We ran r2SCAN+rVV10 on an I atom (in a molecule with no bond to the surface; bonded to Hf; one of 4 alike) of intact adsorbed HfI4 on Ru(0001), with a full layer of H in fcc hollows (coverage 0.99 per nm²) and found that its bonded I–Hf distance is 2.67 Å and its height h above the top non-H atom of the adsorbate-free slab is 4.1 Å.